First-principles data

defect chalcopyrite HgAl2Te4 | r2SCAN and r2SCAN+rVV10 (remark: signs depend on the cell's orientation) | Pockels tensor component r41 (electronic part): -4.41 pm/V | Pockels tensor component r63 (electronic part): -4.21 pm/V | Pockels tensor component r51 (electronic part): 0.92 pm/V | Pockels tensor component r13 (electronic part): 0.88 pm/V
SrCaAl2Si2N6 (P1) | r2SCAN meta-GGA | electron Fröhlich parameter α_e: 2.90 | electron polaron binding energy: 221 meV | polaron mass for electrons: 4.0 m₀ | Fröhlich electron-phonon coupling parameter for holes: 2.62 | h⁺ polaron binding energy: 195 meV | hole polaron effective mass: 2.8 m₀
ZrPtSn (F-43m) | r2SCAN meta-GGA (remark: without LO-TO splitting) | highest Γ-point phonon frequency: 191 1/cm
Lu3TaO7 (C2221) | r2SCAN meta-GGA | frequency of the strongest Raman-active phonon: 813 1/cm | Raman peak area percent (strongest line): 28 | Raman scattering efficiency S of the strongest mode: 170 ×10⁻⁹ per cm per sr | Raman efficiency (total): 590 ×10⁻⁹ per cm per sr | ⟨ε_∞⟩: 4.28
BaZnBi2 (I4/mmm), holes | HSE06 with spin–orbit coupling | maximum PF/τ at room temperature: 14 ×10¹⁰ W/(m K² s) | maximum PF/τ at 600 K: 25 ×10¹⁰ W/(m K² s) | maximum PF/τ at 900 K: 24 ×10¹⁰ W/(m K² s)
TlCrP2O7 (P21/c), for T = 300 K | r2SCAN+U | κ_L along a in a single 100 nm grain: 1.2 W/(m K) | single-grain lattice thermal conductivity κ_l (b axis, 100 nm grain): 1.2 W/(m K) | lattice thermal conductivity κ_L of an individual 100 nm crystallite along the c axis: 1.5 W/(m K)
Tl2Zr3OF12 (R-3m) | r2SCAN meta-GGA | r.m.s. amplitude of thermal vibration of Tl along the c-axis at T = 298 K: 0.176 Å | square root of the mean-square displacement (MSD) of Tl along an axis normal to c at 298 K: 0.154 Å | r.m.s. amplitude of thermal vibration of Zr along the c-axis at T = 298 K: 0.081 Å | square root of the mean-square displacement (MSD) of Zr along an axis normal to c at 298 K: 0.067 Å | r.m.s. amplitude of thermal vibration of O along the c-axis at T = 298 K: 0.105 Å | square root of the mean-square displacement (MSD) of O along an axis normal to c at 298 K: 0.071 Å
AgTeO3 (P21/m), electrons | HSE06 with spin–orbit coupling | maximum PF/τ at room temperature: 5.8 ×10¹⁰ W/(m K² s) | maximum PF/τ at 600 K: 15 ×10¹⁰ W/(m K² s) | maximum PF/τ at 900 K: 25 ×10¹⁰ W/(m K² s)
La2TeS2 (P-3m1) | r2SCAN+rVV10 | nearest-neighbour La–S distance: 2.83 Å | nearest-neighbour La–Te distance: 3.42 Å
argyrodite Li6O(PO4)Br | r2SCAN meta-GGA | formation enthalpy: -2.32 eV per atom
Sr2NiTeO6 (I4/m) | r2SCAN+U and HSE06 | static relative permittivity: 14.0
Ba2RuH6 (Fm-3m) | r2SCAN meta-GGA | phonon free energy at 50 K: 132 meV/atom | phonon free energy at 100 K: 129 meV/atom | phonon free energy at 200 K: 119 meV/atom | phonon free energy at 298 K: 105 meV/atom | phonon free energy at 600 K: 35 meV/atom | phonon free energy at 1000 K: -102 meV/atom
SrSnSiS4 (P21/m), electrons | r2SCAN with spin–orbit coupling | maximum PF/τ at room temperature: 11 ×10¹⁰ W/(m K² s) | maximum PF/τ at 600 K: 20 ×10¹⁰ W/(m K² s) | maximum PF/τ at 900 K: 27 ×10¹⁰ W/(m K² s)
ZnRuTeO6 (P42nm) | r2SCAN meta-GGA | phonon free energy at 50 K: 71 meV/atom | phonon free energy at 100 K: 70 meV/atom | phonon free energy at 200 K: 63 meV/atom | phonon free energy at 298 K: 49 meV/atom | phonon free energy at 600 K: -29 meV/atom | phonon free energy at 1000 K: -188 meV/atom
SrCaP2 (P-62m) | r2SCAN and r2SCAN+rVV10 (remark: signs depend on the cell's orientation) | lattice-mediated part of the Pockels coefficient r11: 0.19 pm/V
Na2CrTi2Se6 (P-1) | r2SCAN meta-GGA | mean phonon frequency ⟨ω⟩ for Na atoms: 145 1/cm | mean phonon frequency ⟨ω⟩ for Cr atoms: 209 1/cm | mean phonon frequency ⟨ω⟩ for Ti atoms: 188 1/cm | mean phonon frequency ⟨ω⟩ for Se atoms: 144 1/cm
antiperovskite Fe3RhN | DFT (PBEsol) | resistivity ρ at 300 K: 29.0 μΩ cm
tetragonal thallium indium selenide | r2SCAN with spin–orbit coupling (remark: The undoped crystal's own electrons and holes change the coefficient by 10 μV/K or more up to 10¹⁸ per cm³ at 900 K, and the second set's often at heavier doping and lower temperature too. Those values hang on the gap, and on giving electrons and holes the same relaxation time. r2SCAN usually makes a gap too narrow. HSE06 gives these bands a gap of 0.89 eV) | conductivity-to-relaxation-time ratio (undoped, a direction, 600 K): 0.0031 ×10¹⁸ per Ω m s | conductivity-to-relaxation-time ratio (undoped, a direction, 900 K): 0.056 ×10¹⁸ per Ω m s | conductivity-to-relaxation-time ratio (undoped, c direction, 600 K): 0.0023 ×10¹⁸ per Ω m s | conductivity-to-relaxation-time ratio (undoped, c direction, 900 K): 0.048 ×10¹⁸ per Ω m s
RbUO3Cl (P21/m) | r2SCAN meta-GGA | formation enthalpy: -2.93 eV per atom
Lu2CAt2 (P-3m1) | r2SCAN+rVV10 (remark: without LO-TO splitting) | highest Γ-point phonon frequency: 469 1/cm
Ni5O8 (C2/m), for T = 600 K | r2SCAN+U | ω at 50% κ_ph accumulation (100 nm grains): 117 1/cm | ω at 90% κ_ph accumulation (100 nm grains): 279 1/cm
FeAlTiO5 (Cmc21) | r2SCAN+U and HSE06 | optical permittivity ε_opt: 4.35 | ε_ion: 11.3 | index of refraction (n): 2.08 | optical birefringence: 0.119 | R (below E_g): 0.124 | α_e: 10.9 Å³ per formula unit
TaMnFeGe (F-43m) | r2SCAN meta-GGA | phonon free energy at 50 K: 41 meV/atom | phonon free energy at 100 K: 39 meV/atom | phonon free energy at 200 K: 26 meV/atom | phonon free energy at 298 K: 4 meV/atom | phonon free energy at 600 K: -106 meV/atom | phonon free energy at 1000 K: -312 meV/atom
HfS3 (P21/m), at 600 K | r2SCAN+rVV10 | cutoff frequency for 50% of the phonon heat transport: 54 1/cm | cutoff frequency for 90% of the phonon heat transport: 135 1/cm
YBi2O4I (P4/mmm) | r2SCAN meta-GGA | phonon free energy at 50 K: 46 meV/atom | phonon free energy at 100 K: 42 meV/atom | phonon free energy at 200 K: 26 meV/atom | phonon free energy at 298 K: 0.0 meV/atom | phonon free energy at 600 K: -117 meV/atom | phonon free energy at 1000 K: -331 meV/atom
Ge4SeS3 (P-1) | r2SCAN meta-GGA | ⟨ε_∞⟩: 11.20 | isotropic average of the static dielectric tensor: 18.3 | mean polar phonon frequency: 33 meV | average phonon energy: 21 meV
cubic yttrium(III) oxide (Ia-3), for T = 600 K | r2SCAN meta-GGA | third-order anharmonic force in classically sampled thermal configurations as a percent of the harmonic force: 20 | percent of heat-carrying phonon scattering due to four-phonon processes: 4 | coherences' conductivity κ_C as a percentage of total lattice thermal conductivity: 15
YBiOS2 (P4/nmm), at 600 K | r2SCAN+rVV10 | κ_L,a: 3.2 W/(m K) | κ_L,b: 3.2 W/(m K) | lattice thermal conductivity along [001]: 0.84 W/(m K)
double perovskite NaLa2TaO6, for T = 300 K | r2SCAN meta-GGA | κ_L along a in a single 100 nm grain: 1.8 W/(m K) | single-grain lattice thermal conductivity κ_l (b axis, 100 nm grain): 1.6 W/(m K) | lattice thermal conductivity κ_L of an individual 100 nm crystallite along the c axis: 1.5 W/(m K)
ScNiZn (Cmcm) | r2SCAN meta-GGA | ω_p: 4.8 eV | rms Fermi velocity: 0.47 ×10⁶ m/s | Fermi-level density of states g(E_F) summed over spin: 0.59 per eV per atom | λ: 0.36 | transport e-ph coupling strength (λ_tr): 0.35 | phonon energy ħω where cumulative λ_tr(ω) reaches λ_tr/2: 19 meV
Mg3Se2S (Cc) | r2SCAN and r2SCAN+rVV10 | optical permittivity ε_opt: 4.10 | ε_ion: 2.41 | index of refraction (n): 2.02 | optical birefringence: 0.001 | R (below E_g): 0.115 | α_e: 18.0 Å³ per formula unit
pseudo-hollandite RbCr5Se8, for T = 600 K | r2SCAN meta-GGA | third-order anharmonic force in classically sampled thermal configurations as a percent of the harmonic force: 24 | percent of heat-carrying phonon scattering due to four-phonon processes: 23 | coherences' conductivity κ_C as a percentage of total lattice thermal conductivity: 17